Computed values

| compound | system | method | remark | electronic energy of INT3 (adduct) relative to the separated reactants [kJ mol⁻¹] | electronic energy ΔE of transition state 4 (Si–N bond rupture) referenced to the free reactants [kJ mol⁻¹] | electronic energy of the exit-channel complex relative to the separated-reactant asymptote [kJ mol⁻¹] |
|---|---|---|---|---|---|---|
| the aqueous cleavage of the Si-N bond of SiF3-NHSi(OH)3 (a cluster model of silicon nitride) by acid hydrolysis with H3O⁺ | 3 further explicit waters, etchant at 1 mol/L, associative path | ωB97M-V/SMD//B3LYP-D4 | this method missed its lab check | -79.8 | -51.0 | -99.5 |